Computed values

A surface Si atom (bonded to 3 O, and to O of the adsorbate; 0.5 Å below the adsorbate-free surface's top heavy atom) beside reacted acetic acid (turned into C2H5O2 (with H from the slab, on Si)) on α-cristobalite-phase SiO2(101) with 4.9 surface Si-H species per nm² (surface coverage 0.61 nm⁻²) was studied in r2SCAN on r2SCAN+rVV10 geometries (remark: other products may be lower), where its ground-state Bader charge of Si equals 3.23 e and its final-state partial charge on Si from Bader analysis, including the charge of the core hole equals 3.49 e. An O atom (of a hydroxyl; neighbours In at 2.24 Å (which has 6 O), In at 2.28 Å (5 O), In at 2.33 Å (6 O); H at 1.004 Å; 1.0 Å from the defect) at interstitial H (charge +1; as a hydroxyl; nearest metals In at 2.6 Å, In at 2.6 Å, In at 2.6 Å, In at 2.8 Å and In at 3.2 Å) in amorphous InGaO_x (In/Ga = 3/1) was studied in DFT (r2SCAN) (remark: such values missed their lab check; a learned potential made the glass; includes a lasting rearrangement of the glass), where its nuclear quadrupole coupling constant C_Q of ¹⁷O equals -3.73 MHz and its electric field gradient asymmetry parameter equals 0.52. An O atom (bonded to 4 In; 3.15 Å from the defect) at interstitial H (charge -1; as a hydroxyl; nearest metals Zn at 2.3 Å, In at 2.6 Å, In at 2.6 Å, Zn at 2.9 Å and In at 3.0 Å) in In-Ga-Zn oxide (amorphous, 4:1:1 metal atomic ratio) was studied in HSE06 on r2SCAN geometries (remark: such values missed their lab check; a learned potential made the glass; it may ionize in a larger cell; metals trap two of the electrons, and in HSE06 such forms are almost never as stable as charge +1), where its nuclear quadrupole coupling constant C_Q of ¹⁷O equals -2.51 MHz. Within transition-state theory on RPBE with PBEsol's prefactor, a single Cu adatom on Al(111) with Co in a quarter of its top layer (remark: not checked against measurements; the adatom is partly embedded, or the surface buckles under it; the clean slab's structure differs between functionals; the added element's arrangement is assumed; the prefactor is assumed, and may be tenfold off) is found to have a site-to-site jump frequency per path along the easiest direction at 25 °C of 2.3e-11 s⁻¹, a site-to-site jump frequency per path along the easiest direction at 100 °C of 1.1e-06 s⁻¹, a site-to-site jump frequency per path along the easiest direction at 250 °C of 0.23 s⁻¹ and a site-to-site jump frequency per path along the easiest direction at 400 °C of 200 s⁻¹. An N atom (in C4H13N2Si; bonded to 2 C and Si) of the adsorbed product of the step O-H* + SiH(NMe2)3 → O-SiH(NMe2)2* + HNMe2 on hydroxylated wurtzite ZnO(10-10) with 3.0 on-top OH, 3.0 μ-OH and 3.0 H2O per square nanometre (surface coverage 0.75 nm⁻²) was studied in r2SCAN on r2SCAN+rVV10 geometries (remark: the product may have lower forms), where its ground-state Bader charge of N equals -1.59 e, its final-state partial charge on N from Bader analysis, including the charge of the core hole equals -1.34 e and its gain in QTAIM electron population of the adsorbate due to the core hole (exaggerates the charge transfer) equals 0.11. An O atom (bonded to 3 Ga; 3.42 Å from the defect) at an O vacancy (charge +2; the missing O was bonded to 3 Ga; nearest metals Ga at 2.3 Å, Ga at 2.3 Å, Ga at 2.5 Å, Ga at 3.1 Å and Ga at 3.1 Å) in amorphous Ga2O3 was studied in HSE06 on r2SCAN geometries (remark: such values missed their lab check; a learned potential made the glass), where its nuclear quadrupole coupling constant C_Q of ¹⁷O equals 6.14 MHz. I atom transfer from adsorbed NiI2 to the Al-terminated NiAl(100) surface, leaving NiI* was studied in harmonic transition-state theory on optB88-vdW//rev-vdW-DF2 (remark: the same calculation in rev-vdW-DF2 missed its lab check on barriers), where its log10 kf(200 °C) in s⁻¹ equals 12.2, its log10 kf(300 °C) in s⁻¹ equals 12.3, its log10 kf(400 °C) in s⁻¹ equals 12.3 and its log10 kb (s⁻¹ per site, unit coverages) at 300 °C equals 10.7. Within DFT (r2SCAN), the Cu-B pair (Cu on Mo's site and interstitial B) in Mo (No. 229) (separated by 2.05 Å, 2 host atoms adjacent to both, 4 Mo around B, 108-site supercell) is found to have an excess relaxation volume of the pair over the two separated defects combined of 0.0 Å^3, a largest displacement among the host lattice atoms of 0.39 angstrom, a partial charge on copper from Bader analysis of -0.26 e, a minimum Cu-Mo distance of 2.70 angstrom, a Cu off-site displacement of 0.06 angstrom and a partial charge on boron from Bader analysis of -0.82 e. The reaction P-O + H2S → P-SH + H-O of one molecule with one P-O bond in P-doped amorphous SiO2 (PSG) with eight Si atoms for every P atom (simulation cell Si32P4O74) (at one 1.59 Å bond picked for a low transition state and for a low product, with the attacked P bonded to 4 O, and the leaving O to 1 P and 1 Si at an angle of 136° to the bond, before the molecule comes) was studied in r2SCAN+rVV10 (remark: the glass is a bond-switching model), where its q_Bader(attacked P) equals 3.76 e and its leaving O Bader charge equals -1.60 e. Interstitial Zn in diamond-cubic Ge (Fd-3m) (at the measured lattice, charge +1, spin 1/2, about Td symmetry, nucleus: Ge with 4 Ge at 2.44 to 2.45 Å, 5.02 Å from the atom with the most spin, mean of 4 alike) was studied in PBEsol on HSE06 geometries (remark: probably depends on the cell's size), where its N↑ − N↓ in the atom's Voronoi cell equals 0.046 electrons. A Ga atom (bonded to 5 O; 2.64 Å from the defect) at an O vacancy (charge 0; the missing O was bonded to 2 In and 2 Ga; nearest metals Ga at 1.3 Å, In at 1.9 Å, In at 2.2 Å, Ga at 2.6 Å and Ga at 3.6 Å) in amorphous InGaO_x (In/Ga = 1/1) was studied in DFT (r2SCAN) (remark: such values missed their lab check; a learned potential made the glass), where its ⁷¹Ga quadrupole coupling C_Q (eQV_zz/h) equals 22.5 MHz and its electric field gradient asymmetry parameter equals 0.63. Within DFT (r2SCAN), an O atom (bonded to 3 In; 3.59 Å from the defect) at an O vacancy with one H 2.9 Å away (charge -1; as H on metal; the missing O was bonded to 1 In and 2 Ga; the metals nearest to the vacant site are Ga at 1.4 Å, Ga at 1.6 Å, In at 2.2 Å, Ga at 2.8 Å and Ga at 3.5 Å) in amorphous In-Ga-Zn oxide (In:Ga:Zn = 2:3:1) (remark: such values missed their lab check; a learned potential made the glass; metals trap two of the electrons, and in HSE06 such forms are almost never as stable as charge +1) is found to have a nuclear quadrupole coupling constant C_Q of ¹⁷O of 3.68 MHz and an electric field gradient asymmetry parameter of 0.49.